DFT results

SiF-covered Si-terminated Mo$_5$Si$_3$(110), A = 1.01 nm²
functional: optB88-vdW//rev-vdW-DF2
remark: not checked against measurements
adsorbate formation energy, averaged over all adsorbates at 1.0/nm², with respect to HF(g), SiH$_4$(g) and H$_2$(g): -1.63 eV
adsorbate formation energy, averaged over all adsorbates at 4.0/nm², with respect to HF(g), SiH$_4$(g) and H$_2$(g): -1.56 eV
adsorbate formation energy, averaged over all adsorbates at 8.0/nm², with respect to HF(g), SiH$_4$(g) and H$_2$(g): -1.46 eV
adsorbate formation energy, averaged over all adsorbates at 9.9/nm², with respect to HF(g), SiH$_4$(g) and H$_2$(g): -1.36 eV
adsorbate formation energy, averaged over all adsorbates at 11.9/nm², with respect to HF(g), SiH$_4$(g) and H$_2$(g): -1.17 eV

NH$_2$-covered Si-terminated TaSi$_2$(10$\bar{1}$2), A = 1.53 nm²
functional: r2SCAN+rVV10//rev-vdW-DF2
remark: not checked against measurements
mean reaction energy per adsorbate for forming the adlayer from NH$_3$(g) and H$_2$(g), at 0.7 nm⁻²: -1.36 eV
mean reaction energy per adsorbate for forming the adlayer from NH$_3$(g) and H$_2$(g), at 2.0 nm⁻²: -1.31 eV
mean reaction energy per adsorbate for forming the adlayer from NH$_3$(g) and H$_2$(g), at 3.9 nm⁻²: -1.12 eV

layer of Mo adatoms on the Mo(110) surface, A = 1.12 nm²
functional: RPBE//rev-vdW-DF2
remark: not checked against measurements
mean formation energy per adsorbate at 0.9 per nm², against Mo(s): 0.99 eV
mean formation energy per adsorbate at 14.3 per nm², against Mo(s): -0.01 eV

an adlayer of atomic P on Ni-terminated δ-Ni2Si(100) (axes b < a < c), 1.05 nm² cell
functional: optB88-vdW//rev-vdW-DF2
remark: not checked against measurements
mean reaction energy per adsorbate for forming the adlayer from PH$_3$(g) and H$_2$(g), at 1.0 nm⁻²: -1.28 eV
mean reaction energy per adsorbate for forming the adlayer from PH$_3$(g) and H$_2$(g), at 3.8 nm⁻²: -1.05 eV
mean reaction energy per adsorbate for forming the adlayer from PH$_3$(g) and H$_2$(g), at 5.7 nm⁻²: -0.96 eV
mean reaction energy per adsorbate for forming the adlayer from PH$_3$(g) and H$_2$(g), at 7.6 nm⁻²: -0.87 eV
mean reaction energy per adsorbate for forming the adlayer from PH$_3$(g) and H$_2$(g), at 9.6 nm⁻²: -0.80 eV
mean reaction energy per adsorbate for forming the adlayer from PH$_3$(g) and H$_2$(g), at 13.4 nm⁻²: -0.58 eV

SiF overlayer on tetragonal WSi$_2$(112) with Si termination, A = 1.24 nm²
functional: optB88-vdW//rev-vdW-DF2
remark: not checked against measurements; the surface itself rearranges
adsorbate formation energy, averaged over all adsorbates at 4.8/nm², with respect to HF(g), SiH$_4$(g) and H$_2$(g): -1.37 eV
adsorbate formation energy, averaged over all adsorbates at 8.0/nm², with respect to HF(g), SiH$_4$(g) and H$_2$(g): -1.34 eV
adsorbate formation energy, averaged over all adsorbates at 11.3/nm², with respect to HF(g), SiH$_4$(g) and H$_2$(g): -1.20 eV

(CH$_3$)$_3$CN overlayer on tetragonal MoSi$_2$(112) with Si termination, A = 1.65 nm²
functional: optB88-vdW//rev-vdW-DF2
remark: not checked against measurements
adsorbate formation energy, averaged over all adsorbates at 0.6/nm², with respect to CH$_4$(g), NH$_3$(g) and H$_2$(g): 1.60 eV
adsorbate formation energy, averaged over all adsorbates at 1.2/nm², with respect to CH$_4$(g), NH$_3$(g) and H$_2$(g): 1.59 eV
adsorbate formation energy, averaged over all adsorbates at 1.8/nm², with respect to CH$_4$(g), NH$_3$(g) and H$_2$(g): 1.65 eV
adsorbate formation energy, averaged over all adsorbates at 2.4/nm², with respect to CH$_4$(g), NH$_3$(g) and H$_2$(g): 1.66 eV
adsorbate formation energy, averaged over all adsorbates at 3.0/nm², with respect to CH$_4$(g), NH$_3$(g) and H$_2$(g): 1.91 eV
adsorbate formation energy, averaged over all adsorbates at 3.6/nm², with respect to CH$_4$(g), NH$_3$(g) and H$_2$(g): 2.14 eV

an adlayer of SiH on Si-terminated MnP-type RhSi(011) (axes b < a < c), 1.58 nm² cell
functional: r2SCAN+rVV10//rev-vdW-DF2
remark: not checked against measurements
mean reaction energy per adsorbate for forming the adlayer from SiH$_4$(g) and H$_2$(g), at 13.3 nm⁻²: -0.35 eV

BH(ads) on Ni(111), A = 0.85 nm²
functional: optB88-vdW//rev-vdW-DF2
remark: not checked against measurements; lies above a mixture of thinner and denser layers in rev-vdW-DF2
mean reaction energy per adsorbate for forming the adlayer from BH$_3$(g) and H$_2$(g), at 16.5 nm⁻²: -1.25 eV